First-principles data

monoclinic HfZrS2Se2 (space group #10), ultrathin sheet, layer count 1 / LDA / electron effective mass m*: 0.35 m₀